Simulation summary

DFT-PBEsol gives Al₅Ni₂IrRu₂ (space group P4mm, no. 99) ((001) plane strained biaxially by +1.5%) a lattice strain perpendicular to the (001) planes of -1.087 %.

r²SCAN+D4 gives Al₇GaN₈ (space group Pmm2, no. 25) (uniaxial [001] strain of +1.5%, laterally clamped) a computed energy band gap of 3.72 eV.

DFT-PBE gives magnesium hafnate (space group Cm, no. 8) a mean first-shell distance at the Mg site of 2.211 Å.

DFT-PBE predicts that ZnPbTe₂ (space group R3m, no. 160) has an atomic volume of 38.5 Å^3/atom.

PET-OMat-S (machine-learned potential) gives GaInAlN3 (space group P4mm) a G_VRH of 88.39 GPa, an E_Hill of 225.3 GPa, an elastic modulus C11 of 445.1 GPa, an elastic modulus C12 of 19.29 GPa, an elastic modulus C13 of 93.68 GPa and an elastic modulus C33 of 230.3 GPa.

Stillinger-Weber (force field) predicts that Zn₄S₂SeTe (space group P3m1, no. 156) (ε_[0001] = +4.5%, uniaxial) has an atomic volume of 23.5 Å^3/atom.

DFT-PBE gives FeB-type TiSi (space group Pnma) (-0.75% uniaxial strain along [001]) a longest Si–X distance (X = first-shell neighbor) of 2.762 Å and a mean ε_trans of 0.168 %.

PET-OMat-S (machine-learned potential) gives V₂Nb₃N₅ (space group I4/mmm, no. 139) ((001) plane strained biaxially by -1%) an atomic volume of 10.1 Å^3/atom.

hybrid DFT (HSE06) gives BST50 (space group R3m, no. 160) a computed energy band gap of 3.57 eV. When Ba0.5Sr0.5TiO3 (alloy, Pm-3m) is measured, the optical gap is 3.96 eV (film).

DFT-PBEsol gives CoPtSi₂ (space group P4/mmm, no. 123) a density of 10.51 g/cm^3, an average nearest-neighbor distance ⟨d_NN⟩ of 2.467 Å, a lattice parameter a of 2.876 Å, a unit-cell parameter c of 5.927 Å and an average of the 14 shortest interatomic distances from the Pt site of 2.747 Å.

DFT-PBE gives TiMo3 (space group Fm-3m) a density of 8.856 g/cm^3, an average nearest-neighbor distance ⟨d_NN⟩ of 2.734 Å, a lattice parameter a of 6.315 Å and an average of the 8 shortest interatomic distances from the Ti site of 2.734 Å.

DFT-PBEsol gives Co₃Al₃Nb₂ (space group P4̄m2, no. 115) a density of 6.833 g/cm^3, an average nearest-neighbor distance ⟨d_NN⟩ of 2.636 Å, a lattice parameter a of 3.728 Å, a unit-cell parameter c of 7.757 Å and an average of the 12 shortest interatomic distances from the Al site of 2.678 Å.

PBE+U gives SnCo₃K₂F₁₂ (space group R3̄m, no. 166) an atomic volume of 17.0 Å^3/atom.

WC gives Pb₂MgS₂Se (space group P3m1, no. 156) a computed minimum vertical band gap of 1.518 eV.

DFT-PBE predicts that Al₈Co₄Dy (space group I4/mmm, no. 139) has a lattice parameter a of 8.530 Å and a unit-cell parameter c of 5.102 Å.

DFT-PBEsol predicts that Ga2AlN3 (space group P63mc) (+3.38% shear strain between [0001] and [11-20]) has a lowest zone-center optical phonon frequency (negative if imaginary) of 79.24 cm-1, a relative permittivity ε_r (electronic contribution, averaged over directions) of 5.356 and a n_avg (long-wavelength limit, mean over directions) of 2.314.

DFT-PBEsol predicts that monoclinic NiP2 (space group C2/c) (+0.8% biaxial strain in the (100) plane) (remark: doubtful: the gap is so narrow that the bands may be inverted) has an electron effective mass m* of 0.08 m_e.

HSE03 predicts that a sheet of SnTiS₄ has a CBM depth below vacuum of 6.29 eV.

DFT-PBE gives Zn₃Mg₅S₈ (space group R3m, no. 160) (at a pressure of 10 GPa) a lattice parameter a of 3.515 Å, a unit-cell parameter c of 71.03 Å, a density of 3.763 g/cm^3, an average nearest-neighbor distance ⟨d_NN⟩ of 2.500 Å, a minimum distance from Mg to its nearest neighbors of 2.503 Å and a longest Mg–X distance (X = first-shell neighbor) of 2.573 Å.

DFT (r2SCAN) predicts that CdZnGeSiO₆ (space group R3, no. 146) (ε_[0001] = +1%, uniaxial) has an electron effective mass m* of 0.28 m_e.

DFT-PBEsol predicts that NbHfO₄ (space group P4̄m2, no. 115) (ε_[001] = -1%, uniaxial) has a mean ε_trans of 0.124 %.

DFT-PBE gives Mo₂Ti₂CN₃ (space group P3m1, no. 156) (uniaxial [0001] strain of -1.5%, laterally clamped) an average nearest-neighbor distance ⟨d_NN⟩ of 2.148 Å, a minimum distance from N to its nearest neighbors of 2.130 Å and a longest N–X distance (X = first-shell neighbor) of 2.199 Å.

DFT-PBE predicts that SnSiP₂ (space group P3m1, no. 156) (remark: without LO-TO splitting) has a highest-frequency Γ mode without LO–TO splitting of 502 cm-1.

SCAN gives V₂MnCrO₈ (space group C2/m, no. 12) a maximum site-projected spin moment of 3.582 μ_B.